{"compound": "Lu3Ni2", "space_group": "C2/m", "method": "r2SCAN", "mean atomic volume [Å3/atom]": 21}
{"compound": "Na2CaC", "space_group": "Fm-3m, #225", "method": "r2SCAN+rVV10", "magnetization M [Bohr magnetons per atom]": 0.0}